Simulation summary

When the cyclo[C(CHCH)CCHCHCHCH] surface species on molybdenum (321) is calculated with rev-vdW-DF2, the net Bader charge on the adsorbate is -2.25 e, the work function change on adsorption (one adsorbate per 1.11 nm²) is -0.50 eV and the highest harmonic wavenumber of the adsorbate is 3080 cm-1.